In-Ga-Zn oxide (amorphous, 5:1:6 metal atomic ratio), O atom (neighbours Ga at 1.85 Å (which has 4 O), Zn at 1.97 Å (4 O), Zn at 2.10 Å (4 O), In at 2.24 Å (6 O); 3.59 Å from the defect) at an O vacancy (charge 0; the missing O was bonded to 2 In and 2 Zn; nearest metals In at 1.8 Å, In at 1.9 Å, Zn at 2.0 Å, Zn at 2.6 Å and Ga at 3.7 Å), broadening of 1 eV, energy axis shifted so the ZnO peak matches experiment by r²SCAN with half a core hole (remark: such values missed their lab check; a learned potential made the glass) => O K-edge onset energy (σ = 0.25 Mb) 532.31 eV, centroid energy of the O K-edge absorption spectrum between 528 and 548 eV 538.88 eV, energy position of peak 1 of 3 in the O K-edge X-ray absorption near-edge structure 535.9 eV, O K-edge NEXAFS peak energy (2nd peak out of 3) 537.8 eV, position of the 3rd of 3 oxygen K-edge X-ray absorption peaks 545.1 eV
In-Ga-Zn oxide (amorphous, 1:4:1 metal atomic ratio), O atom (neighbours Ga at 1.84 Å (which has 4 O), Zn at 1.99 Å (4 O), In at 2.11 Å (6 O); 2.58 Å from the defect) at an O vacancy (charge 0; the missing O was bonded to 2 Ga and 1 Zn; nearest metals Ga at 1.5 Å, Ga at 1.6 Å, Zn at 2.2 Å, Zn at 3.6 Å and Zn at 3.6 Å), broadening of 1 eV, energy axis shifted so the ZnO peak matches experiment by LAK with a full core hole on r²SCAN geometries (remark: such values missed their lab check; a learned potential made the glass) => O K-edge onset energy (σ = 0.25 Mb) 531.81 eV, centroid energy of the O K-edge absorption spectrum between 528 and 548 eV 538.52 eV, energy position of peak 1 of 4 in the O K-edge X-ray absorption near-edge structure 533.7 eV, O K-edge NEXAFS peak energy (2nd peak out of 4) 536.3 eV, position of the 3rd of 4 oxygen K-edge X-ray absorption peaks 540.0 eV, O K-edge XANES peak energy (peak 4 of 4) 545.6 eV
Ga2O3 in the amorphous state, O atom (neighbours Ga at 1.83 Å (which has 4 O), Ga at 1.93 Å (5 O), Ga at 1.97 Å (4 O); 3.03 Å from the defect) at an O vacancy (charge 0; the missing O was bonded to 3 Ga; nearest metals Ga at 1.4 Å, Ga at 1.7 Å, Ga at 2.3 Å, Ga at 3.3 Å and Ga at 3.4 Å), broadening of 1 eV, energy axis shifted so the ZnO peak matches experiment by LAK with a full core hole on r²SCAN geometries (remark: such values missed their lab check; a learned potential made the glass; includes a lasting rearrangement of the glass) => O K-edge onset energy (σ = 0.25 Mb) 532.65 eV, centroid energy of the O K-edge absorption spectrum between 528 and 548 eV 538.75 eV, energy position of peak 1 of 2 in the O K-edge X-ray absorption near-edge structure 533.9 eV, O K-edge NEXAFS peak energy (2nd peak out of 2) 538.0 eV
low-density amorphous InGaZnO4 (5.24 g/cm³), random O atom, no defects by LAK with a full core hole on r²SCAN geometries (remark: such values missed their lab check; a learned potential made the glass) => average O K-edge NEXAFS onset energy (4 sites each bonded to 1 Ga and 2 Zn, 0.25 Mb cross-section criterion, 1 eV broadening, aligned using the experimental ZnO peak) 532.07 eV, average O K-edge NEXAFS onset energy (3 sites each bonded to 2 In and 1 Ga, 0.25 Mb cross-section criterion, 1 eV broadening, aligned using the experimental ZnO peak) 531.82 eV, average O K-edge NEXAFS onset energy (7 sites each bonded to 2 In and 2 Zn, 0.25 Mb cross-section criterion, 1 eV broadening, aligned using the experimental ZnO peak) 531.77 eV, average O K-edge NEXAFS onset energy (6 sites each bonded to 1 In and 2 Ga, 0.25 Mb cross-section criterion, 1 eV broadening, aligned using the experimental ZnO peak) 532.17 eV, O K-edge XAS onset energy averaged over the 13 sites coordinated by 1 In, 1 Ga and 1 Zn (at a cross section of 0.25 Mb, broadened by 1 eV, aligned to the experimental ZnO peak) 531.78 eV, O K-edge XAS onset energy averaged over the 3 sites coordinated by 1 In, 1 Ga and 2 Zn (at a cross section of 0.25 Mb, broadened by 1 eV, aligned to the experimental ZnO peak) 532.06 eV
indium zinc oxide (amorphous, 1 In per 1 Zn), O atom (of those within 4 Å) whose 1s level changes most at an O vacancy (charge 0) by LAK with a full core hole on r²SCAN geometries (remark: such values missed their lab check; a learned potential made the glass; some sites may ionize in a larger cell; some sites aren't minima in HSE06; some sites include a lasting rearrangement of the glass) => ⟨E_onset⟩ of the O K edge (mean of 25 sites, σ_abs = 0.25 Mb, broadening 1 eV, aligned to exp. ZnO peak) 531.41 eV, minimum O K-edge absorption onset over 25 sites (cross-section threshold 0.25 Mb, 1 eV broadening, calibrated to the measured ZnO peak) 530.75 eV, onset energy E_onset of the O K absorption edge at 0.25 Mb (largest of 25 site values, 1 eV broadening, calibrated against the measured ZnO peak) 532.30 eV, 1σ spread in the O K-edge onset energy across 25 sites 0.38 eV, average O K-edge NEXAFS onset energy (10 sites each bonded to 2 In and 2 Zn, 0.25 Mb cross-section criterion, 1 eV broadening, aligned using the experimental ZnO peak) 531.32 eV, average O K-edge NEXAFS onset energy (3 sites each bonded to 3 In and 1 Zn, 0.25 Mb cross-section criterion, 1 eV broadening, aligned using the experimental ZnO peak) 531.64 eV
indium zinc oxide (amorphous, 1 In per 3 Zn), O atom (neighbours Zn at 1.90 Å (which has 4 O), Zn at 1.91 Å (4 O), Zn at 1.96 Å (4 O), In at 2.17 Å (6 O)), defect-free quenched configuration #5, spectral broadening 1 eV, measured ZnO peak used as the energy calibration standard by r²SCAN with half a core hole (remark: such values missed their lab check; a learned potential made the glass) => O K-edge onset energy (σ = 0.25 Mb) 532.62 eV, centroid energy of the O K-edge absorption spectrum between 528 and 548 eV 539.17 eV, energy position of peak 1 of 4 in the O K-edge X-ray absorption near-edge structure 535.5 eV, O K-edge NEXAFS peak energy (2nd peak out of 4) 537.8 eV, position of the 3rd of 4 oxygen K-edge X-ray absorption peaks 545.1 eV, O K-edge XANES peak energy (peak 4 of 4) 547.3 eV
indium zinc oxide (amorphous, 5 In per 1 Zn), O atom (neighbours In at 2.05 Å (which has 5 O), In at 2.06 Å (5 O), In at 2.13 Å (6 O)), defect-free quenched configuration #3, spectral broadening 1 eV, measured ZnO peak used as the energy calibration standard by r²SCAN with a full core hole (remark: such values missed their lab check; a learned potential made the glass) => O K-edge onset energy (σ = 0.25 Mb) 531.01 eV, centroid energy of the O K-edge absorption spectrum between 528 and 548 eV 538.64 eV, energy position of peak 1 of 3 in the O K-edge X-ray absorption near-edge structure 533.1 eV, O K-edge NEXAFS peak energy (2nd peak out of 3) 535.2 eV, position of the 3rd of 3 oxygen K-edge X-ray absorption peaks 545.8 eV
indium gallium oxide (amorphous, 2 In per 1 Ga), O atom (of those within 4 Å) whose 1s level changes most at an O vacancy (charge +2) by LAK with a full core hole on r²SCAN geometries (remark: such values missed their lab check; a learned potential made the glass; some sites aren't minima in HSE06; some sites include a lasting rearrangement of the glass) => mean O K-edge NEXAFS onset of the 5 sites having 3 In as bonded neighbours (threshold of 0.25 Mb, spectra broadened by 1 eV and calibrated to the experimental peak of ZnO) 531.23 eV, average O K-edge NEXAFS onset energy (6 sites each bonded to 3 In and 1 Ga, 0.25 Mb cross-section criterion, 1 eV broadening, aligned using the experimental ZnO peak) 531.53 eV, average O K-edge NEXAFS onset energy (4 sites each bonded to 1 In and 2 Ga, 0.25 Mb cross-section criterion, 1 eV broadening, aligned using the experimental ZnO peak) 532.22 eV, centroid of the O K-edge X-ray absorption spectrum between 528 and 548 eV, broadened by 1 eV, aligned to the experimental peak of ZnO and averaged over 35 sites 538.46 eV, spectral centre of mass of the O K-edge absorption (528 to 548 eV, 1 eV smearing, calibrated using the measured peak of ZnO, minimum among 35 sites) 537.91 eV, centre of gravity of the oxygen K-edge X-ray absorption from 528 to 548 eV, with 1 eV broadening and the energy scale set by the measured ZnO peak, largest of 35 site values 538.96 eV
In-Ga-Zn oxide (amorphous, 2:1:3 metal atomic ratio), O atom (neighbours Ga at 1.90 Å (which has 4 O), Zn at 2.04 Å (4 O), Zn at 2.19 Å (4 O), In at 2.21 Å (5 O); 2.19 Å from the defect) at an O vacancy (charge 0; the missing O was bonded to 3 In and 1 Zn; nearest metals In at 2.2 Å, In at 2.3 Å, Zn at 2.4 Å, Zn at 3.2 Å and Zn at 3.2 Å), broadening of 1 eV, energy axis shifted so the ZnO peak matches experiment by LAK with a full core hole on r²SCAN geometries (remark: such values missed their lab check; a learned potential made the glass; it may ionize in a larger cell; includes a lasting rearrangement of the glass) => O K-edge onset energy (σ = 0.25 Mb) 532.07 eV, centroid energy of the O K-edge absorption spectrum between 528 and 548 eV 538.33 eV, energy position of peak 1 of 2 in the O K-edge X-ray absorption near-edge structure 534.4 eV, O K-edge NEXAFS peak energy (2nd peak out of 2) 546.7 eV
amorphous Ga-Zn oxide (Ga:Zn = 5:1), O atom (of a hydroxyl; neighbours Ga at 1.86 Å (which has 4 O), Ga at 1.90 Å (5 O); H at 0.983 Å; 0.98 Å from the defect) at interstitial H (charge +1; as a hydroxyl; nearest metals Ga at 2.4 Å, Ga at 2.6 Å, Ga at 2.6 Å, Ga at 2.8 Å and Ga at 3.4 Å), 1 eV broadening, energy scale calibrated to ZnO's measured peak by r²SCAN with half a core hole (remark: such values missed their lab check; a learned potential made the glass; includes a lasting rearrangement of the glass) => O K-edge onset energy (σ = 0.25 Mb) 534.69 eV, centroid energy of the O K-edge absorption spectrum between 528 and 548 eV 540.75 eV, energy position E_max of the only O K-edge XAS maximum 540.8 eV
In-Ga-Zn oxide (amorphous, 2:3:1 metal atomic ratio), O atom (neighbours Ga at 1.91 Å (which has 5 O), Ga at 1.92 Å (6 O), Ga at 1.96 Å (6 O)), defect-free quenched configuration #4, spectral broadening 1 eV, measured ZnO peak used as the energy calibration standard by LAK with a full core hole on r²SCAN geometries (remark: such values missed their lab check; a learned potential made the glass) => O K-edge onset energy (σ = 0.25 Mb) 532.92 eV, centroid energy of the O K-edge absorption spectrum between 528 and 548 eV 539.02 eV, energy position of peak 1 of 3 in the O K-edge X-ray absorption near-edge structure 534.5 eV, O K-edge NEXAFS peak energy (2nd peak out of 3) 538.9 eV, position of the 3rd of 3 oxygen K-edge X-ray absorption peaks 541.8 eV
In-Ga-Zn oxide (amorphous, 4:2:3 metal atomic ratio), O atom (neighbours Zn at 1.93 Å (which has 5 O), In at 2.06 Å (6 O), In at 2.07 Å (5 O)), defect-free quenched configuration #5, spectral broadening 1 eV, measured ZnO peak used as the energy calibration standard by r²SCAN with a full core hole (remark: such values missed their lab check; a learned potential made the glass) => O K-edge onset energy (σ = 0.25 Mb) 531.60 eV, centroid energy of the O K-edge absorption spectrum between 528 and 548 eV 538.48 eV, energy position of peak 1 of 3 in the O K-edge X-ray absorption near-edge structure 533.0 eV, O K-edge NEXAFS peak energy (2nd peak out of 3) 536.1 eV, position of the 3rd of 3 oxygen K-edge X-ray absorption peaks 538.3 eV
amorphous In-Ga-Zn oxide (In:Ga:Zn = 3:1:2), O atom (neighbours Zn at 2.02 Å (which has 4 O), In at 2.10 Å (5 O), In at 2.17 Å (5 O), Zn at 2.39 Å (5 O)), defect-free, quenched sample 5, 1 eV broadening, energy scale calibrated to ZnO's measured peak by LAK with a full core hole on r²SCAN geometries (remark: such values missed their lab check; a learned potential made the glass) => O K-edge onset energy (σ = 0.25 Mb) 530.88 eV, centroid energy of the O K-edge absorption spectrum between 528 and 548 eV 538.21 eV, energy position of peak 1 of 3 in the O K-edge X-ray absorption near-edge structure 532.8 eV, O K-edge NEXAFS peak energy (2nd peak out of 3) 535.0 eV, position of the 3rd of 3 oxygen K-edge X-ray absorption peaks 542.9 eV
amorphous Ga-Zn oxide (Ga:Zn = 2:1), O atom (of a hydroxyl; neighbours Zn at 1.91 Å (which has 4 O), Ga at 2.03 Å (5 O); H at 0.974 Å; 0.97 Å from the defect) at interstitial H (charge +1; as a hydroxyl; nearest metals Zn at 2.4 Å, Zn at 2.5 Å, Ga at 2.6 Å, Zn at 2.7 Å and Ga at 3.0 Å), 1 eV broadening, energy scale calibrated to ZnO's measured peak by r²SCAN with half a core hole (remark: such values missed their lab check; a learned potential made the glass; includes a lasting rearrangement of the glass) => O K-edge onset energy (σ = 0.25 Mb) 533.68 eV, centroid energy of the O K-edge absorption spectrum between 528 and 548 eV 540.06 eV, energy position E_max of the only O K-edge XAS maximum 538.8 eV
gallium zinc oxide (amorphous, 1 Ga per 5 Zn), O atom (neighbours Zn at 1.93 Å (which has 4 O), Zn at 2.01 Å (5 O), Zn at 2.04 Å (4 O), Zn at 2.08 Å (4 O)), defect-free quenched configuration #4, spectral broadening 1 eV, measured ZnO peak used as the energy calibration standard by r²SCAN with half a core hole (remark: such values missed their lab check; a learned potential made the glass) => O K-edge onset energy (σ = 0.25 Mb) 531.38 eV, centroid energy of the O K-edge absorption spectrum between 528 and 548 eV 539.04 eV, energy position of peak 1 of 2 in the O K-edge X-ray absorption near-edge structure 534.6 eV, O K-edge NEXAFS peak energy (2nd peak out of 2) 542.2 eV
amorphous In-Ga-Zn oxide (In:Ga:Zn = 10:1:1), O atom (neighbours Ga at 1.94 Å (which has 5 O), In at 2.06 Å (5 O), In at 2.11 Å (6 O)), defect-free, quenched sample 4, rearranged to a lower form, 1 eV broadening, energy scale calibrated to ZnO's measured peak by LAK with a full core hole on r²SCAN geometries (remark: such values missed their lab check; a learned potential made the glass) => O K-edge onset energy (σ = 0.25 Mb) 531.16 eV, centroid energy of the O K-edge absorption spectrum between 528 and 548 eV 538.42 eV, energy position of peak 1 of 2 in the O K-edge X-ray absorption near-edge structure 534.3 eV, O K-edge NEXAFS peak energy (2nd peak out of 2) 540.1 eV